| Crystal | System | Theory | Remark | Initial-state O 1s core-level binding energy shift relative to the O average in the defect-free film [eV] | ΔE_B(O 1s, initial state) with respect to the same site in the defect-free cell [eV] |
|---|---|---|---|---|---|
| amorphous In-Ga oxide (In:Ga = 3:1) | O atom (bonded to 2 In and 1 Ga; to 3 In and 1 Ga without the defect; 3.80 Å from the defect) at an O vacancy holding one H (charge -1; as H on metal; the missing O was bonded to 3 In and 1 Ga; nearest metals In at 2.1 Å, Ga at 2.2 Å, In at 2.5 Å, In at 2.7 Å and In at 3.7 Å) | r²SCAN | not checked against measurements; a learned potential made the glass; it may ionize in a larger cell; metals trap two of the electrons, and in HSE06 such forms are almost never as stable as charge +1; without the cell's charged background, about 0.2 eV higher per unit of positive charge; with the core hole its sign may differ | 0.43 | -0.07 |
| non-crystalline InGaZnO4 formed by cooling at 270 kelvin per picosecond | O atom (bonded to 1 In, 1 Ga and 1 Zn; 3.24 Å from the defect) at interstitial H (charge -1; as H on metal; nearest metals Zn at 1.7 Å, In at 2.0 Å, Zn at 2.1 Å, Ga at 2.7 Å and Ga at 3.4 Å) | r²SCAN | not checked against measurements; a learned potential made the glass; usually not the lowest form at this charge; without the cell's charged background, about 0.2 eV higher per unit of positive charge; with the core hole its sign may differ | -0.53 | -0.23 |